First-principles data

tetragonal TaIr3Al2 (P4/mmm, no. 123), neutral tantalum vacancy defect (VTa), periodic cell with 24 atoms by LDA -> electronic density of states near the Fermi level (within about 0.4 eV) 0.404 states/eV per atom
hexagonal CuIn (P63/mmc, no. 194) by PBEsol (remark: doubtful) -> electronic density of states near the Fermi level (within about 0.4 eV) 0.384 states/eV per atom